Formula; Symmetry; Case; Theory; Remark; Result
Bi6Cu2ThO8Br8; I4/mmm; -; HSE06+D3; -; cell volume per atom 19 Å³ per atom
Mg2Zn; Ibam; (110) surface; r²SCAN; -; E_surf 0.8 J m-2
(001)-oriented orthorhombic PtY2Si6 surface; Cmce; -; r²SCAN; -; E_surf 1.6 J m-2
orthorhombic GaZn4Rh4V; Amm2; -; r²SCAN; the magnetic order is undecided; "maximum local magnetic moment 0.29 μ_B; saturation magnetisation μ_0M_s 0.03 T; absolute value of the spin polarization at EF 10 %; magnetic energy difference ΔE = E_other − EFM (lowest-energy other order) 1 meV per magnetic atom"
rhombohedral MoHfSi2N5; R3m; -; r²SCAN; -; formation energy -1.1 eV/atom
Ag3Al2Si3BO12; P21; -; HSE; -; cell volume per atom 12 Å³ per atom
monoclinic WTiO5; C2/m; -; r2SCAN+U; -; formation energy -2.6 eV/atom
(01-12)-oriented rhombohedral CoMo3Ti4 surface; R-3m; -; r²SCAN; -; work function 3.8 eV
monoclinic Ag4AuRu3S8O32; C2/m; -; r²SCAN; -; calculated band gap Eg 0.0 eV
hexagonal Mo2ScN4; P6_3/mmc; -; r²SCAN; -; cell volume per atom 10 Å³ per atom
monoclinic HfRb2Te3; C2/c; -; HSE; -; "calculated direct gap Eg^dir 1.85 eV; calculated band-gap energy (incl. SOC) 1.73 eV"
(111)-oriented cubic Pd2MgSb surface; Fm-3m; -; r²SCAN; -; E_surf 1.0 J m-2
orthorhombic Rh2Te3O9; Pnma; -; r²SCAN; -; cell volume per atom 14 Å³ per atom
trigonal Ga3SbO6F2; P-31c; -; rev-vdW-DF2; -; "crystallographic density Dx 4.81 g/cm³; E_hull (compound itself excluded from the hull) 94 meV/atom"
(11-20)-oriented trigonal Sn2Ni2Li surface; P-3m1; -; r²SCAN; -; r2SCAN molecular adsorption energy of H2O -0.73 eV
tetragonal Ni3P; I4/m; -; r²SCAN; -; net magnetic moment μ 0.0 Bohr magnetons per atom